Computed values

At the r2SCAN+DMFT at 600 K with a fixed double counting, paramagnetic, from the conductivity under 0.5 eV level, MnFe<sub>5</sub> [Amm2] shows a DMFT plasma frequency from the optical conductivity below 0.5 eV of 5.17 eV.